Calculated properties

formula  case  functional  remark  intensity-weighted centroid of the harmonic frequencies [cm⁻¹]
α-cristobalite SiO2(101) with 4.9 single silanols per nm²  band of the bend of OH bonded to Si (mixed with the Si-O stretch of OH bonded to Si; motion of the slab's own bonds; the lower in wavenumber of 2 such; 4 modes per cell) at the reacting site after the step O-MoOCl3* + H2O → O-MoOCl2(OH)* + HCl (earlier: MoOCl4 binds at O-H and loses Cl as HCl), 1.6 nm² cell  rev-vdW-DF2  such values missed their lab check in r2SCAN+rVV10; the product may have lower forms  958